Computed values

r2SCAN shifted to the HSE06 gap gives Na$_{6}$CdCl$_{8}$ in Fm$\bar{3}$m, cubic a direct absorption edge (α = 10 μm⁻¹) of 6.52 eV, a 589 nm absorption coefficient due to k-conserving transitions of 0.00 per μm and an ideal solar cell efficiency for a 0.5 μm thick absorber with direct absorption only of 0.0 %. r2SCAN gives ErNiGe$_{2}$ in Cmcm, orthorhombic an avg. Im ε$_{inter}$ for λ from 800 to 2500 nm of 28. r2SCAN+rVV10 gives C$_{4}$H$_{14}$N$_{2}$O$_{7}$S$_{2}$Zn in P$\bar{1}$, triclinic a number of 2p electrons per carbon atom in filled states of 2.8, a C 2p-band center vs. VBM (occupied states) of -6.00 eV, a number of 2p electrons per oxygen atom in filled states of 5.0, an O 2p-band center vs. VBM (occupied states) of -3.68 eV, a number of 3p electrons per sulfur atom in filled states of 2.1 and a S 3p-band center vs. VBM (occupied states) of -5.20 eV. r2SCAN gives MgTi$_{5}$Co$_{6}$ in Immm, orthorhombic a N_3d(E$_{F}$) of Ti in states/(eV·Ti atom) of 0.45 and a N_3d(E$_{F}$) of Co in states/(eV·Co atom) of 0.14. r2SCAN predicts that Ti$_{2}$Pd$_{2}$Pt$_{5}$ in C2/m, monoclinic has a density of states at the Fermi level of 0.60 per eV per atom. HSE06 predicts that C$_{13}$H$_{9}$BrN$_{2}$O$_{2}$ in P2$_{1}$, monoclinic has a calculated smallest direct gap of 2.89 eV and a calculated band gap with SOC of 2.82 eV. r2SCAN+rVV10 predicts that C7H10OS4Si in P-1 has an avg. Bader vol. (H) of 6.7 Å³, an avg. Bader vol. (Si) of 4.5 Å³, an avg. Bader vol. (C) of 11.7 Å³, an avg. Bader vol. (O) of 18.0 Å³ and an avg. Bader vol. (S) of 25.4 Å³. r2SCAN predicts that Sr$_{3}$Ni$_{2}$As$_{4}$ in C2/m, monoclinic has a number of 3d electrons per nickel atom in filled states of 9.0, an occupied Ni 3d band center relative to the Fermi level of -1.65 eV, a number of 4s electrons per arsenic atom in filled states of 1.7, an occupied As 4s band center relative to the Fermi level of -11.22 eV, a number of 4p electrons per arsenic atom in filled states of 4.1 and an occupied As 4p band center relative to the Fermi level of -3.31 eV. r2SCAN+rVV10 predicts that C$_{9}$H$_{10}$N$_{2}$O$_{5}$ in P$\bar{1}$, triclinic has a stiffness matrix element C$_{44}$ of 13.4 GPa, a stiffness matrix element C$_{55}$ of 6.9 GPa, a stiffness matrix element C$_{66}$ of 10.4 GPa, a stiffness matrix element C$_{14}$ of 2.7 GPa, a stiffness matrix element C$_{15}$ of -4.7 GPa and a stiffness matrix element C$_{16}$ of -4.7 GPa. r2SCAN+rVV10 gives LuICl$_{2}$ in C2/m, monoclinic a hole effective mass at 2 degrees from the direction perpendicular to the ab plane of 3.4 m_e, a hole effective mass m$_{h}$* at 2° from [100] of 12 m_e and a b-axis hole effective mass of 18 m_e. r2SCAN+rVV10 predicts that FrNaS in P4/nmm, tetragonal has a ΔE$_{hull}$ of 0.0 meV per atom, a mass density of 5.02 g/cc and a formation enthalpy with spin-orbit coupling of -1.280 eV atom⁻¹. r2SCAN gives Ti3Co2Rh in P4/mmm an E$_{form}$ of -0.54 eV atom⁻¹. r2SCAN gives TbFe2Ge2 in I4/mmm a mean atomic volume of 16.7 Å^3/atom. r2SCAN predicts that Li3PaU3S8 in R-3m has a μ$_{0M}$ of 0.34 T and a spin polarisation at the Fermi level of 100 %. r2SCAN+rVV10 predicts that RhRuTe$_{6}$ in P$\bar{1}$, triclinic has an unscreened Drude plasma energy of 2.65 eV, a lowest principal unscreened plasma frequency of 2.26 eV, a lowest-energy plasmon of 18.90 eV, an α$_{s}$ (opaque sample) of 47 %, a visible light transmission (VLT) through a 10 nm film of 17 % and an energy width ΔE of the hyperbolic window of 0.00 eV. r2SCAN gives Hf6CN in P-31c a principal EFG component V$_{zz}$ at the Hf site of -26.6 ×10²¹ V/m², a Hf quadrupolar asymmetry parameter η$_{Q}$ of 0.20, a Hf quadrupolar coupling magnitude of 2167 MHz, a highest nuclear quadrupole resonance frequency of hafnium of 462 MHz, a principal EFG component V$_{zz}$ at the C site of -0.13 ×10²¹ V/m² and a C quadrupolar asymmetry parameter η$_{Q}$ of 0.00. r2SCAN+U gives Cu5Mn2O10 in P-1 a stiffness matrix element C$_{45}$ of 10.3 GPa, a stiffness matrix element C$_{46}$ of 5.4 GPa and a stiffness matrix element C$_{56}$ of 18.1 GPa. r2SCAN gives ErPdAl in Pnma, orthorhombic a principal EFG component V$_{zz}$ at the Pd site of 14.3 ×10²¹ V/m², a Pd quadrupolar asymmetry parameter η$_{Q}$ of 0.39, a Pd quadrupolar coupling magnitude of 229 MHz, a highest nuclear quadrupole resonance frequency of palladium of 66.8 MHz, a principal EFG component V$_{zz}$ at the Al site of -1.22 ×10²¹ V/m² and an Al quadrupolar asymmetry parameter η$_{Q}$ of 0.76. r2SCAN+rVV10 shifted to the HSE06 gap gives Cs$_{4}$SmTb$_{3}$Se$_{8}$ in R$\bar{3}$m, rhombohedral a long-wavelength refractive index of 2.29, a high-frequency dielectric constant ε$_{∞}$ of 5.26, a n(589 nm) of 2.45, a long-wavelength Δn of 0.077, a birefringence Δn at 589 nm of 0.111 and a direct absorption edge (α = 1 μm⁻¹) of 3.19 eV. r2SCAN+rVV10 gives TlSr$_{2}$ScBr$_{8}$ in P2/m, monoclinic a principal EFG component V$_{zz}$ at the Sc site of 2.18 ×10²¹ V/m², a Sc quadrupolar asymmetry parameter η$_{Q}$ of 0.11, a Sc quadrupolar coupling magnitude of 11.6 MHz and a highest nuclear quadrupole resonance frequency of scandium of 2.49 MHz. r2SCAN gives SrLaRh$_{4}$ in F$\bar{4}$3m, cubic a real permittivity ε′ at 633 nm of -13 and an imaginary part of the relative permittivity at 633 nm of 18. r2SCAN gives FeIr2Pd in R3m a magnetic moment of 0.00 Bohr magnetons per atom. r2SCAN+rVV10 predicts that CaHPO$_{3}$·H$_{2}$O in P2$_{1}$/c, monoclinic has a valence-band hole effective mass at an angle of 9° to c of 5.1 m_e, a b-axis hole effective mass of 13 m_e and a hole effective mass at 9° from the normal to the bc plane of 29 m_e. r2SCAN+rVV10 gives NaCuIn2Se4 in I-4 a ΔE$_{hull}$ of 56 meV per atom, an atomisation energy per atom of 3.39 eV atom⁻¹ and a mass density of 4.88 g/cc.